When V(OH)F (R3m) is calculated with r2SCAN+rVV10, the bulk modulus B0 is 66 GPa. When CoAsS (Pbca) is calculated with r2SCAN, the bulk modulus B0 is 143 GPa. We ran r2SCAN on CdAg2GeTe4 (Pc, monoclinic) and found that its bulk modulus B0 is 42 GPa. We ran r2SCAN on Ga2ZnFe (P42/mnm, tetragonal) and found that its bulk modulus B0 is 95 GPa. We ran r2SCAN+rVV10 on MoLiO3 (R3c, rhombohedral) and found that its bulk modulus B0 is 147 GPa. We ran r2SCAN on BePt4Ir4Si3 (P-43m, cubic) and found that its bulk modulus B0 is 250 GPa. We ran r2SCAN on Sn5Sb6 (R-3m, rhombohedral) and found that its bulk modulus B0 is 52 GPa. We ran r2SCAN on Ga9ON7 (P3m1, trigonal) and found that its bulk modulus B0 is 166 GPa. When UO3 (Pm-3m, cubic) is calculated with r2SCAN, the bulk modulus B0 is 162 GPa. When BaCeP2 (R-3m) is calculated with r2SCAN, the bulk modulus B0 is 62 GPa. When BaLiO (P4/nmm, tetragonal) is calculated with r2SCAN, the bulk modulus B0 is 39 GPa. When YBiGaAlO6 (P21) is calculated with r2SCAN, the bulk modulus B0 is 196 GPa. We ran PBEsol on Os3ReTiZr2Hf (P4mm, tetragonal) and found that its bulk modulus B0 is 232 GPa. We ran r2SCAN on Zr2ScC3 (Immm, orthorhombic) and found that its bulk modulus B0 is 204 GPa. We ran r2SCAN on NaC6 (Immm, orthorhombic) and found that its bulk modulus B0 is 120 GPa. When Sc4HO2 (P-42m, tetragonal) is calculated with r2SCAN+rVV10, the bulk modulus B0 is 103 GPa.